| formula | symmetry | system | theory | remark | result | observed |
|---|---|---|---|---|---|---|
| cubic K2PtBr6 | - | (111) surface, 5.8 Å film | PW91 | - | electron affinity χ 4.7 eV | - |
| CdAs2O6 | P-31m | neutral O vacancy, 27-atom cell, from the pure elements | LDA | doubtful: it includes the strain energy of another functional's geometry | defect formation energy 4.0 eV | - |
| Ni3IrGe2Si2 | I4mm | (100) surface, 6.9 Å film | CHGNet 0.3.0 (machine-learned potential) | - | E_surf 0.5 J/m2 | - |
| trigonal BaSi2 | P-3m1 | (11-20) surface, 8.2 Å film | RPBE | doubtful: it includes the strain energy of another functional's geometry | E_surf 0.3 J/m2 | - |
| Hf2SSeTe2 | Cm | neutral S vacancy (site 1 of 2), 24-atom cell, from the pure elements | PBE+D3(BJ) | - | defect formation energy 4.6 eV | - |
| NbSSe | P63mc | isolated sheet, 3 layers | PBE | doubtful | work function 5.6 eV | - |
| HfO2 | P42/nmc | (101) surface, 11.9 Å film | PBEsol | - | electron affinity χ 2.7 eV | HfO2 (phase not stated): electron affinity = 2.5 eV |
| ordered Hf0.5Zr0.5S2 | P2/m | isolated sheet, 1 layer | optB88-vdW | - | electron affinity χ 5.4 eV | - |
| GaBSb2 | P3m1 | (11-20) surface, 4.0 Å film | PBEsol | - | mean nearest-neighbor separation 2.296 angstrom; slab thickness between the outermost nuclei 2.901 angstrom; shortest interatomic contact 2.192 angstrom | - |
| ordered Ga2Se1.5S1.5 | P1 | - | PBE | - | mean interatomic distance between sulfur and its 2 nearest neighbouring atoms 2.373 angstrom | - |
| CuPt-ordered In0.5Ga0.5Sb | - | (11-20) surface, 4.5 Å film | PBEsol | - | mean nearest-neighbor separation 2.657 angstrom; slab thickness between the outermost nuclei 3.033 angstrom; shortest interatomic contact 2.604 angstrom | - |
| WTaSe2Te2 | P3m1 | Se-site Cl (next to 3 W), 1 in 8 | LDA | - | density of states within about 0.4 eV of the Fermi energy 0.493 states/eV per atom | - |